r²SCAN+rVV10 predicts that an adatom of In on free-standing monolayer 2H-WSe2 (remark: not checked against measurements) has a binding energy of the free neutral atom to the sheet (positive if bound) of 0.93 eV.